Ga3Sb2 [P-3m1]; OFR2; density of electronic states g(E) within roughly 0.2 eV on either side of the Fermi level: 0.355 states/eV per atom
Pb₃CGe₂ [I4̄m2, #119]; r2SCAN-L; atomic volume: 28 Å^3/atom
Rb₂AgCuTe₂ [P6̄m2, #187]; PET-MAD-S 1.6+D3(BJ) (machine-learned potential); single-crystal elastic constant C44: 15.54 GPa; polycrystalline Poisson's ratio ν (Hill average): 0.246; aggregate compressional wave velocity V_P: 3.204 km/s; v_t (polycrystal): 1.858 km/s; Debye temperature derived from elastic moduli: 193.7 K
Ta₃Co₄Rh [Cmmm, #65]; SevenNet-0 (machine-learned potential); G_H: 29.89 GPa; Young's modulus (Voigt–Reuss–Hill average): 85.50 GPa; maximum phonon frequency at Γ (simulation cell): 187.0 1/cm; polycrystalline Poisson's ratio ν (Hill average): 0.430; aggregate compressional wave velocity V_P: 4.267 km/s; v_t (polycrystal): 1.490 km/s